Calculated properties

When a (11-20) slab of Hf2PbC MAX phase (6.7 Å thick) is calculated with rev-vdW-DF2 (remark: doubtful: it includes the strain energy of another functional's geometry), the γ_surf is 2.1 J/m^2.